Calculated properties

Task: estimate the DFT-r2SCAN result for a neutral vacant P site (Va_P) (6-fold site) in ScNi6P4 (space group P-6m2) (33-atom cell).
Answer: electronic density of states near the Fermi level (within about 0.4 eV) 0.508 states/eV per atom

Task: estimate the r2SCAN+rVV10 result for MoCu4Ni3 (space group Pmm2).
Answer: electronic density of states near the Fermi level (within about 0.4 eV) 0.835 states/eV per atom